Task: estimate the r²SCAN result for the (131) surface of Hf3Nb2B6 in Cmmm.
Answer: surface energy γ 2.96 J m⁻²

Q: What does r2SCAN+rVV10 give for the (001) surface plane of tetragonal thorium disilicide (ThSi<sub>2</sub>) in I4<sub>1</sub>/amd, no. 141?
A: The surface energy γ is 1.16 J m⁻².

Task: estimate the PBE result for the (10-11) surface plane of hexagonal AuCaSb in P6<sub>3</sub>/mmc, no. 194.
Answer: surface energy γ 0.49 J m⁻²

Q: What does PBE give for the (331) surface of CaPd2In in Fm-3m?
A: The surface energy γ is 0.78 J m⁻².

Q: What does r²SCAN give for the (11-20) surface plane of rhombohedral Be<sub>6</sub>Ni<sub>12</sub>Ba in R-3m, no. 166 (spin-unpolarized)?
A: The surface energy γ is 1.91 J m⁻².

Q: What does r²SCAN give for the (111) surface of Pt in Fm-3m?
A: The surface energy γ is 1.68 J m⁻².
When Pt (Fm-3m) is measured, the mean surface energy is 2.28 J/m² (at the melting point).

Q: What does PBE give for the (001) surface plane of tetragonal MoV in P4/nmm, no. 129?
A: The surface energy γ is 3.16 J m⁻².

Task: estimate the PBE result for the (110) surface plane of cubic Al<sub>2</sub>IrLi in Fm-3m, no. 225.
Answer: surface energy γ 1.36 J m⁻²